With optB88-vdW//r2SCAN+rVV10, we obtain for the reaction O-H* + BCl3 → O-BCl2* + HCl on non-crystalline HfO2 with 6.7 surface OH groups per square nanometer (1.19 nm² cell) (remark: r2SCAN+rVV10 missed its lab check on barriers; one patch of a glass that a learned potential made; the products lie above the transition state; the saddle covers only an earlier part of the step) a transition-state energy relative to the separated reactants of -1.77 eV.
Calculations on tricarbonyl(1,3-cyclohexadiene)ruthenium adsorbed on bare β-Mo2N(001) (coverage 0.69 per nm², intact) with r2SCAN+rVV10 (remark: this method missed its lab check; the surface is metastable, as it has a lower form; at best metastable, as a reacted form is lower in r2SCAN+rVV10) yield an adsorption energy, negative when adsorption is favourable of -3.64 eV.
Calculations on the Ni + Sn system (two neutral atoms in free space) (lowest electronic state found, head-on collision, by centre-of-mass energy) with scalar-relativistic LDA (remark: not checked against measurements) yield a turning-point distance for a collision energy of 1 eV of 1.712 angstrom, a turning-point distance for a collision energy of 3 eV of 1.654 angstrom, a turning-point distance for a collision energy of 10 eV of 1.520 angstrom, a turning-point distance for a collision energy of 30 eV of 1.333 angstrom, a turning-point distance for a collision energy of 100 eV of 1.089 angstrom and a turning-point distance for a collision energy of 300 eV of 0.855 angstrom.
Calculations on TiI4 + HCOOH → Ti(HCOO)I3 + HI (gas-phase protonolysis) with ωB97X-D3(BJ) yield a ΔS_r(T = 298 K, P = 1 bar) of 0.3 J/(mol K) and a vibrational zero-point term in Δ_rH of -14.3 kJ/mol.
With ωB97M-V//ωB97X-D3(BJ), we obtain for gas-phase CH2OH fragmenting into HOCH and atomic hydrogen (parent molecule: hydroxymethyl radical) (remark: not checked against measurements) a D_0 of 3.44 eV.
With HSE06, we obtain for Ge_La–V_O in hexagonal La2O3 (in its lowest form at each charge) (remark: not checked against measurements) a ΔE_f (q = +1, E_F = E_VBM) at a hydrostatic volume change ΔV/V_0 = -1.5% of 7 meV, a ΔE_f (q = +1, E_F = E_VBM) at a hydrostatic volume change ΔV/V_0 = +1.5% of -31 meV, a ΔE_form (-2% biaxial strain, (001) plane, q = +1, E_F at VBM) of -428 meV, a ΔE_form (+2% biaxial strain, (001) plane, q = +1, E_F at VBM) of 296 meV, a change in defect formation energy at -1% strain under uniaxial stress along [100] for charge state +1, most favorable orientation, Fermi level at the VBM of -18 meV and a change in defect formation energy at +1% strain under uniaxial stress along [100] for charge state +1, most favorable orientation, Fermi level at the VBM of 29 meV.
Calculations on the Sc + Zr system (two neutral atoms in free space) (lowest electronic state found, relative to the separate atoms) with scalar-relativistic MP2 (remark: not checked against measurements) yield a two-body interaction energy at 1.8 Å separation of 0.539 eV, a two-body interaction energy at 2 Å separation of -1.558 eV and a two-body interaction energy at 2.2 Å separation of -0.259 eV.
With PBE0-D3(BJ)//ωB97X-D3(BJ), we obtain for the gas-phase ion-pair formation e⁻ + GeMe2(vinyl) → GeMe2⁺ + C2H3⁻ + e⁻ (remark: not checked against measurements) a 0 K thermochemical threshold energy of 9.73 eV.